PBEsol on HSE06 geometries gives substitutional Cu (CuC) in cubic diamond (C) (charge -1, spin 1, about C2v symmetry, nucleus: Cu with 8 C at 1.76 to 2.49 Å, part of the defect and with the most spin) (remark: not checked against measurements) a quadrupole coupling eQVzz/h of ⁶³Cu of 103 MHz.
TASK predicts that one C atom replacing Si in the vicinity of the SiO2/4H-SiC(1-100) interface (1.1 Å into the 4H-SiC from interface 1, at a site bonded to 3 C + 1 O) (remark: one site in one model; one charge is only metastable; the same calculation in HSE06 missed its lab check) has a transition level above valence band of 4H-SiC (+1/0) of -0.38 eV, a transition level above valence band of 4H-SiC (0/-1) of 2.99 eV, a transition level above valence band of 4H-SiC (0/-2) of 3.01 eV and a transition level above valence band of 4H-SiC (-1/-2) of 3.03 eV.
CCSD(T)//ωB97X-D3(BJ) predicts that ion-pair production in the gas phase (e + HNCO → CO⁺ + NH⁻ + e) (parent molecule: isocyanic acid) (remark: not checked against measurements) has a thermochemical threshold energy at 0 K of 17.32 eV.
r2SCAN+rVV10 gives wurtzite AlN with Si on 6.25% of the cation sites and compensating vacancies on 2.08% of the cation sites (stress-free, one quasi-random Al44Si3N48 cell, uniform polarization reversal through the layered hexagonal structure) (remark: not checked against measurements) a switching barrier of 220.1 meV per formula unit, an energy of the reversed state relative to the start, with the dopants left in place of -0.3 meV per formula unit and a spontaneous polarization (half the charge switched along c) of 136.7 μC/cm².
optB88-vdW//rev-vdW-DF2 gives the elementary step CO2* → CO* + O* on O-covered Ir(111) with 9.7 preadsorbed O atoms per nm² (periodic surface cell of 1.03 square nanometres) (remark: the same calculation in rev-vdW-DF2 missed its lab check on clean surfaces' barriers; the layer rearranges into a higher form than its reference, and a lower one may exist; the search may have missed a lower arrangement of the layer) an activation barrier from the adsorbed reactant of 1.98 eV, a reverse activation barrier from the separately adsorbed products of 0.81 eV, an energy of the transition state relative to the gas-phase reactant of 1.69 eV and an energy of the transition state less that on the clean surface, both relative to the gas of 1.36 eV.
r2SCAN-D4//ωB97X-D3(BJ) predicts that an intermediate of the gas-phase ligand exchange Rh(acac)(cod) + Al(CH3)3 → Rh(CH3)(cod) + Al(acac)(CH3)2 (singlet, with both the old and the new bonds; acac: acetylacetonate, cod: 1,5-cyclooctadiene) (remark: not checked against measurements) has an enthalpy at 298 K relative to the separated reactants of -80.8 kJ/mol.
r2SCAN+rVV10 predicts that the reaction Hf* + NH3(g) → Hf(NH3)* at a top Hf atom (originally bonded to already come out onto the surface, 6.3 Å from its site, and has 6 F) on fluorinated m-HfO2(-111) with 18.3 F/nm² (reconstructed surface, 1.31 nm² cell) (remark: not checked against measurements; the surface has many rebuilt forms, and lower ones may exist; the surface is metastable, as it has a lower form) has a reaction energy of the ligand's uptake of -1.63 eV.
transition-state theory on rev-vdW-DF2//r2SCAN+rVV10 predicts that (cyclopentadienyl)tris(dimethylamido)hafnium adsorbed on a full inhibitor layer of acetylacetone (enol) (bound by Hacac + NH2* → C5H7O2* + NH3; 3.4 per nm²), less one molecule per cell, on amorphous Si3N4 with surface densities of 4.3 NH2 and 4.3 NH per nm² (1.16 nm² periodic slab model) (remark: not checked against measurements; one patch of a glass that a learned potential made; the slab has a lower form; with estimated vibrations) has a Arrhenius activation energy of molecular desorption (250 °C) of 0.67 eV, a log10 of the rate constant of molecular desorption in s⁻¹ (150 °C) of 11.2 and a log10 of the rate constant of molecular desorption in s⁻¹ (250 °C) of 12.7.
r2SCAN+rVV10 predicts that the band of the scissor of BH2 bonded to two Si (one mode per cell) at the reacting site after the step BH3(g) + H* → BH2* + H2(g) (at a surface Si atom) on H-covered Si(001)-2×1 (2.4 nm² cell) (remark: not checked against measurements; this method's intensities are noisy on Si and Ge, and weak ones by twofold or more; the product may have lower forms) has an infrared intensity (per cell, field normal to the surface) of 5.2 km/mol.
PBE0-D3(BJ)//ωB97X-D3(BJ) predicts that gaseous CoMe(CO) (name: carbonyl(methyl)cobalt) (remark: not checked against measurements; the double hybrid and the other functionals disagree) has an adiabatic electron affinity of 1.07 eV and an anion vertical detachment energy of 1.23 eV.
r2SCAN+rVV10//rev-vdW-DF2 gives C-precovered Mo(110) (5.3 C per nm²) with adsorbed HCl (periodic surface cell of 1.12 square nanometres) (remark: the same calculation in rev-vdW-DF2 missed its lab check on clean surfaces; an adsorbed state may be short-lived; the layer has a lower arrangement that the search missed) an adsorption energy (negative if bound) of -0.45 eV and a change in adsorption energy from the clean surface (positive if weaker) of -0.01 eV.
ωB97M-V//r2SCAN+rVV10 gives Si(nPr)Cl3 adsorbed on bare α-MoO3(010) (undissociated, 0.77 molecules/nm²) (remark: not checked against measurements) an adsorption energy (negative if bound) of -0.45 eV.
DD-r2SCAN predicts that the O-H pair (O_N–H_i) in Si2N2O (No. 36) (lowest-energy configuration for each charge state) (remark: not checked against measurements) has a lowest principal value of the elastic dipole (positive if it expands the crystal) (charge 0) of -3.6 eV, a middle principal value of the elastic dipole (positive if it expands the crystal) (charge 0) of 1.3 eV and a highest principal value of the elastic dipole (positive if it expands the crystal) (charge 0) of 12.4 eV.
r2SCAN gives an H atom (of a hydroxyl; nearest O at 1.000 and 1.65 Å; its O has Zn at 1.99 Å (which has 4 O), In at 2.13 Å (5 O), Zn at 2.41 Å (5 O)) at interstitial H (charge +1; as a hydroxyl; nearest metals Zn at 2.4 Å, Zn at 2.4 Å, In at 2.6 Å, Zn at 2.8 Å and Zn at 2.9 Å) in amorphous indium gallium zinc oxide with an atomic ratio of In:Ga:Zn = 3:1:1 (remark: such values missed their lab check, which had only other elements; a learned potential made the glass) a quadrupole coupling C_Q of ²H of 0.193 MHz and a field-gradient asymmetry η of 0.04.
PBEsol predicts that interstitial C at the (211) twin boundary in θ-CuAl2 (one solute atom per 0.74 nm²) (remark: not checked against measurements) has a Rice-Wang change in the work of separation per solute atom (negative if embrittling) (solute left where the cleavage finds it) of -0.02 eV.
harmonic transition-state theory on r2SCAN+rVV10//rev-vdW-DF2 gives the reaction Al(EtCp)Cl2* → AlCl2* + (EtCp)* on Al/Ir-terminated IrAl(110) (remark: the same calculation in rev-vdW-DF2 missed its lab check on barriers) a log10 of the forward rate constant in s⁻¹ (200 °C) of 5.9, a log10 of the forward rate constant in s⁻¹ (300 °C) of 7.3, a log10 of the forward rate constant in s⁻¹ (400 °C) of 8.3, a log10 of the backward rate constant in s⁻¹ (300 °C, per site at unit coverages) of 7.8 and a log10 of the reaction probability per collision from the gas (300 °C) of 0.0.